## MnNi8V3 in Fmmm, double counting: fixed, bands: r2scan, kelvin: 600
r²SCAN+DMFT at 600 K with a fixed double counting, paramagnetic results
calculated paramagnetic-phase band gap from dynamical mean-field theory: 0.0 eV
long-lived local magnetic moment (DMFT): 1.53 μ_B
instantaneous local moment (DFT+DMFT): 2.52 μ_B

## FeAlSi in P4/nmm, double counting: fixed, bands: pbesol, kelvin: 600
PBEsol+DMFT at 600 K with a fixed double counting, paramagnetic results
calculated paramagnetic-phase band gap from dynamical mean-field theory: 0.0 eV
DFT+DMFT mass enhancement factor: 1.24
DMFT electronic specific heat coefficient per formula unit: 4.5 mJ/(mol K²)
max. long-lived local moment mz (DMFT, PM phase): 0.19 μ_B
largest instantaneous local magnetic moment along one axis from DMFT: 1.60 μ_B

## Co4Ni4Pt in I4/mmm, double counting: fixed, bands: r2scan, kelvin: 600
r²SCAN+DMFT at 600 K with a fixed double counting, paramagnetic results
calculated paramagnetic-phase band gap from dynamical mean-field theory: 0.0 eV
max. long-lived local moment mz (DMFT, PM phase): 0.93 μ_B
largest instantaneous local magnetic moment along one axis from DMFT: 1.63 μ_B

## Al3C3Hf2Mn4 in Cmcm, double counting: fixed, bands: r2scan, kelvin: 600
r²SCAN+DMFT at 600 K with a fixed double counting, paramagnetic results
calculated paramagnetic-phase band gap from dynamical mean-field theory: 0.0 eV
DFT+DMFT mass enhancement factor: 1.42
DMFT electronic specific heat coefficient per formula unit: 22.0 mJ/(mol K²)
max. long-lived local moment mz (DMFT, PM phase): 0.39 μ_B
largest instantaneous local magnetic moment along one axis from DMFT: 1.97 μ_B